DFT results

an O vacancy near the interface of amorphous HfO2 on monolayer WSe2 (2.0 Å into the amorphous HfO2 from interface 1) was studied in r2SCAN+rVV10 (remark: one site in one model; one charge is only metastable; the defect moves or rebonds away from this site; includes a wider rearrangement of the stack; a lower structure may be missing; the same calculation in HSE06 missed its lab check), where its transition level above valence band of monolayer WSe2 (+2/+1) equals 1.64 eV and its transition level above valence band of monolayer WSe2 (+2/0) equals 1.52 eV.